DFT results

BaCuTeO6 in P312; DFT-PBEsol; volume 14.6 Å^3/atom